formula & space group & functional & computed VBM–CBM gap [eV] \\
\hline
intermetallic YMn₆Ga₆ & Imm2, orthorhombic & r2SCAN & 0.00 \\
Cs₃V₂Br₉ (cesium vanadium bromide) & P6₃/mmc, hexagonal & HSE06 & 2.25 \\
AgPd2Rh3Se8 & R3m & HSE06 & 0.00 \\
NbV₂S (niobium vanadium sulfide) & Cmcm, orthorhombic & r2SCAN & 0.00 \\
MoPd14Cu & P4/mmm & r2SCAN & 0.00 \\
Rb₂CeZn₃F₁₂ (rubidium cerium zinc fluoride) & R-3m, rhombohedral & HSE06 & 2.44 \\
CsMoCl6 & R3m & HSE06 & 1.38 \\
RbSr2BiO5 & Immm & HSE06 & 2.80 \\